DD-RSH-CAM run on molybdenite (MoS2) (P6_3/mmc, No. 194), Al interstitial (Al_i) (remark: further charges may be stable) finished: transition level above valence band (+3/+2) = 0.11 eV, transition level below conduction band (+3/+2) = 1.36 eV, transition level above valence band (+2/+1) = 0.42 eV, transition level below conduction band (+2/+1) = 1.06 eV, transition level above valence band (+1/0) = 1.38 eV, transition level below conduction band (+1/0) = 0.09 eV